Computed values

Q: What does DFT-PBEsol give for Li5TaO5 (space group C2/m, monoclinic) (remark: doubtful)?
A: The electron effective mass is 0.95 m0.